DFT results

Task: estimate the r²SCAN+rVV10 result for WSb2Se5 (C2, no. 5).
Answer: formation energy -0.35 eV atom⁻¹

Q: What does r2SCAN give for Ti2GeWN6 (P21/c)?
A: The formation energy is -0.97 eV atom⁻¹.

Task: estimate the r²SCAN+rVV10 result for InTe2 (Pnma, no. 62).
Answer: formation energy -0.24 eV atom⁻¹

Task: estimate the r2SCAN result for ZrNb2Fe4Ni (R3m, no. 160).
Answer: formation energy -0.07 eV atom⁻¹

Q: What does r2SCAN give for Ba5YO6 (C2/m, no. 12)?
A: The formation energy is -2.85 eV atom⁻¹.

Q: What does r2SCAN give for VCr3Ni3 (Pm, no. 6)?
A: The formation energy is -0.06 eV atom⁻¹.

Q: What does r2SCAN give for Ag2HfSiO5 (Pna21, no. 33)?
A: The formation energy is -2.31 eV atom⁻¹.

Task: estimate the r2SCAN result for BeCN2 (Pna21).
Answer: formation energy -0.47 eV atom⁻¹

Task: estimate the r2SCAN result for Ta7Si (C2/m, no. 12).
Answer: formation energy -0.19 eV atom⁻¹

Task: estimate the r²SCAN+rVV10 result for Tl2Te (P63/mmc, no. 194).
Answer: formation energy -0.29 eV atom⁻¹
Measurements on Tl2Te (C2/c) find a formation enthalpy of -19.2 kcal/mol, or -0.278 eV/atom (298 K).

Task: estimate the r2SCAN result for RbBeNbO4 (Pna21, no. 33).
Answer: formation energy -2.73 eV atom⁻¹

Task: estimate the optB86b-vdW result for α-AuSe.
Answer: formation energy -0.05 eV atom⁻¹
When AuSe (monoclinic, C2/m) is measured, the formation enthalpy is -7.9 kJ/mol (298 K).

Task: estimate the r²SCAN+U+rVV10 result for Y2CoSnO6 (Ibca, no. 73).
Answer: formation energy -2.75 eV atom⁻¹

Task: estimate the r2SCAN result for SrSmCrRuO6 (P21).
Answer: formation energy -2.59 eV atom⁻¹

Q: What does r²SCAN+rVV10 give for Y2ZnNiSe5 (P1, no. 1)?
A: The formation energy is -1.42 eV atom⁻¹.

Task: estimate the r²SCAN+U result for Mn2Au2O5 (R-3m, no. 166).
Answer: formation energy -0.95 eV atom⁻¹

Task: estimate the r²SCAN+U result for post-spinel NaMn2O4.
Answer: formation energy -2.01 eV atom⁻¹

Q: What does r²SCAN+U give for CoRuO2(BO3) (P212121, no. 19)?
A: The formation energy is -1.65 eV atom⁻¹.

Q: What does r²SCAN+rVV10 give for CuAlSn2O6 (P42/mnm, no. 136)?
A: The formation energy is -1.81 eV atom⁻¹.

Task: estimate the r2SCAN result for FeBe3 (P3m1).
Answer: formation energy -0.14 eV atom⁻¹

Q: What does r2SCAN give for LaVMn2 (P4/nmm)?
A: The formation energy is -0.08 eV atom⁻¹.

Task: estimate the r²SCAN+rVV10 result for NaBF4 (P4/nmm).
Answer: formation energy -3.10 eV atom⁻¹
Measurements on NaBF4 (Cmcm) find a formation enthalpy of -1844.7 kJ/mol (298 K).

Q: What does r2SCAN give for Fe6Zn (P4/nmm, no. 129)?
A: The formation energy is 0.01 eV atom⁻¹.

Q: What does r2SCAN give for Mn3IrBe (P4mm, no. 99)?
A: The formation energy is 0.41 eV atom⁻¹.

Q: What does r²SCAN+rVV10 give for LaCo2As3 (I4/mmm, no. 139)?
A: The formation energy is -0.59 eV atom⁻¹.

Task: estimate the r2SCAN result for BaZrN2 (I-42d, no. 122).
Answer: formation energy -1.45 eV atom⁻¹

Q: What does r2SCAN give for Zr5B4 (P-6m2, no. 187)?
A: The formation energy is -0.69 eV atom⁻¹.

Task: estimate the r2SCAN result for Be4ZrN4 (I4/m).
Answer: formation energy -1.22 eV atom⁻¹

Task: estimate the r2SCAN result for CoRhPt (I4mm).
Answer: formation energy -0.07 eV atom⁻¹

Task: estimate the r2SCAN result for LaY2Bi2SeF (P63/mmc).
Answer: formation energy -1.96 eV atom⁻¹

Q: What does r2SCAN give for Pt9Si (P4/m, no. 83)?
A: The formation energy is -0.14 eV atom⁻¹.

Task: estimate the r²SCAN+rVV10 result for CaY2S4 (I-4m2, no. 119).
Answer: formation energy -2.26 eV atom⁻¹